HSE06 with spin–orbit coupling gives the In$_{0.4375}$Ga$_{0.5625}$As$_{0.9375}$Sb$_{0.0625}$/AlSb$_{0.875}$As$_{0.125}$ heterojunction grown on InP(001) a conduction band offset (second layer relative to the first layer) of 0.895 eV, a valence band offset (first layer relative to the second layer) of -0.258 eV, a calculated band gap E$_{g}$ of the first layer of 0.539 eV and a calculated band gap E$_{g}$ of the second layer of 1.18 eV.
HSE06 with spin–orbit coupling gives the In$_{0.375}$Ga$_{0.625}$As$_{0.875}$Sb$_{0.125}$/Al$_{0.6875}$Ga$_{0.3125}$As$_{0.5625}$Sb$_{0.4375}$ heterojunction grown on In$_{0.9375}$Ga$_{0.0625}$P(001) a conduction band offset (second layer relative to the first layer) of 0.890 eV, a valence band offset (first layer relative to the second layer) of 0.118 eV, a calculated band gap E$_{g}$ of the first layer of 0.533 eV and a calculated band gap E$_{g}$ of the second layer of 1.54 eV.
HSE06 with spin–orbit coupling gives In0.5625Al0.0625Ga0.375As/In0.5Al0.5As on InP(001) a conduction band offset (second layer relative to the first layer) of 0.491 eV, a valence band offset (first layer relative to the second layer) of 0.247 eV, a calculated band gap E$_{g}$ of the first layer of 0.691 eV and a calculated band gap E$_{g}$ of the second layer of 1.43 eV.
a dielectric-dependent hybrid with spin–orbit coupling predicts that the β-Ga1.75Al0.25O3/β-AlGaO3 heterojunction grown on β-Ga1.75Al0.25O3(001) has a conduction band offset (second layer relative to the first layer) of 0.732 eV, a calculated band gap E$_{g}$ of the first layer of 5.30 eV and a calculated band gap E$_{g}$ of the second layer of 6.11 eV.
HSE06 with spin–orbit coupling gives Si/Ge0.96875Sn0.03125 on Si0.9375Ge0.0625(110) a conduction band offset (second layer relative to the first layer) of 0.0887 eV, a valence band offset (first layer relative to the second layer) of -1.12 eV, a calculated band gap E$_{g}$ of the first layer of 1.11 eV and a calculated band gap E$_{g}$ of the second layer of 0.0755 eV.
HSE06 with spin–orbit coupling predicts that the Cd$_{0.9375}$Zn$_{0.0625}$Se/ZnTe heterojunction grown on MgSe$_{0.6875}$Te$_{0.3125}$(001) has a conduction band offset (second layer relative to the first layer) of 1.35 eV, a valence band offset (first layer relative to the second layer) of -0.779 eV, a calculated band gap E$_{g}$ of the first layer of 1.41 eV and a calculated band gap E$_{g}$ of the second layer of 1.98 eV.
HSE06 with spin–orbit coupling gives the AlN/GaN heterojunction grown on AlN(0001) a conduction band offset (second layer relative to the first layer) of -1.42 eV, a calculated band gap E$_{g}$ of the first layer of 5.64 eV and a calculated band gap E$_{g}$ of the second layer of 3.32 eV. When the interface of AlN with GaN is measured, the conduction band offset is 1.45 eV (in size, (0001) face, AlN on GaN(0001), photoemission).
HSE06 with spin–orbit coupling gives InAs/Al0.6875Ga0.3125As0.25Sb0.75 on InP(001) a conduction band offset (second layer relative to the first layer) of 1.15 eV, a valence band offset (first layer relative to the second layer) of -0.248 eV, a calculated band gap E$_{g}$ of the first layer of 0.319 eV and a calculated band gap E$_{g}$ of the second layer of 1.22 eV.
HSE06 with spin–orbit coupling gives In0.3125Ga0.6875As/In0.3125Al0.6875As0.1875P0.8125 on In0.25Ga0.75As(001) a conduction band offset (second layer relative to the first layer) of 0.447 eV, a valence band offset (first layer relative to the second layer) of 0.613 eV, a calculated band gap E$_{g}$ of the first layer of 0.809 eV and a calculated band gap E$_{g}$ of the second layer of 1.87 eV.
HSE06 with spin–orbit coupling predicts that the Cd0.875Zn0.125Se/MgSe heterojunction grown on Cd0.875Zn0.125Se(001) has a conduction band offset (second layer relative to the first layer) of 1.20 eV, a valence band offset (first layer relative to the second layer) of 0.764 eV, a calculated band gap E$_{g}$ of the first layer of 1.45 eV and a calculated band gap E$_{g}$ of the second layer of 3.42 eV.
HSE06 with spin–orbit coupling predicts that the In$_{0.125}$Ga$_{0.875}$As$_{0.625}$Sb$_{0.375}$/In$_{0.125}$Al$_{0.5625}$Ga$_{0.3125}$As$_{0.4375}$Sb$_{0.5625}$ heterojunction grown on InP(001) has a conduction band offset (second layer relative to the first layer) of 0.680 eV, a valence band offset (first layer relative to the second layer) of 0.103 eV, a calculated band gap E$_{g}$ of the first layer of 0.596 eV and a calculated band gap E$_{g}$ of the second layer of 1.38 eV.
HSE06 with spin–orbit coupling gives the Sn$_{0.0625}$Ge$_{0.9375}$/Ge$_{0.375}$Si$_{0.625}$ heterojunction grown on Si$_{0.125}$Ge$_{0.875}$(001) (remark: a layer has next to no gap) a conduction band offset (second layer relative to the first layer) of -0.393 eV and a calculated band gap E$_{g}$ of the second layer of 0.685 eV.
HSE06 with spin–orbit coupling predicts that Si0.375Ge0.625/Si on Si0.875Ge0.125(001) has a conduction band offset (second layer relative to the first layer) of -0.304 eV, a valence band offset (first layer relative to the second layer) of 0.598 eV, a calculated band gap E$_{g}$ of the first layer of 0.754 eV and a calculated band gap E$_{g}$ of the second layer of 1.05 eV.
HSE06 with spin–orbit coupling gives the GaSb$_{0.5}$P$_{0.5}$/Al$_{0.4375}$Ga$_{0.5625}$As$_{0.625}$Sb$_{0.375}$ heterojunction grown on In$_{0.3125}$Ga$_{0.6875}$As(001) a conduction band offset (second layer relative to the first layer) of 0.0593 eV, a valence band offset (first layer relative to the second layer) of 0.0597 eV, a calculated band gap E$_{g}$ of the first layer of 1.28 eV and a calculated band gap E$_{g}$ of the second layer of 1.40 eV.
HSE06 with spin–orbit coupling predicts that the Ge/Al$_{0.5625}$Ga$_{0.4375}$As$_{0.625}$P$_{0.375}$ heterojunction grown on GaAs(110) (remark: this method failed a lab check: barrier for electrons) has a conduction band offset (second layer relative to the first layer) of 0.188 eV.
HSE06 with spin–orbit coupling gives the Ge$_{0.3125}$Si$_{0.6875}$/Ge$_{0.25}$Si$_{0.75}$ heterojunction grown on Si(001) a conduction band offset (second layer relative to the first layer) of -0.0231 eV, a valence band offset (first layer relative to the second layer) of 0.0630 eV, a calculated band gap E$_{g}$ of the first layer of 0.896 eV and a calculated band gap E$_{g}$ of the second layer of 0.935 eV.